According to r²SCAN, Al7BN8 in P3m1, no. 156 has a mixing enthalpy with respect to P63mc AlN and P63mc BN of 113.6 meV/atom.
According to r²SCAN, AlBN2 in Pmc2_1, no. 26 has a mixing enthalpy with respect to P63mc AlN and P63mc BN of 256.9 meV/atom.
At the PBE level, AlB2N3 in Cmc2_1, no. 36 (remark: doubtful: it includes the strain energy of another functional's geometry) shows a mixing enthalpy with respect to P63mc AlN and P63mc BN of 154.6 meV/atom.